According to r²SCAN+rVV10, H2O adsorbed on a full inhibitor layer of iodoethane (bound by EtI → C2H5* + I*; 1.7 per nm²) on amorphous HfO2 with 6.7 OH per nm² (1.19 nm² cell) (remark: this method missed its lab check on layers' densities and losses; one patch of a glass that a learned potential made) has a molecular adsorption energy (negative if bound) of -0.87 eV.